Calculated properties

1. TaNbCN (space group P6₃mc), -1.6% biaxial strain in the (0001) plane: PET-OMat-S (machine-learned potential) volume 11.1 Å³ per atom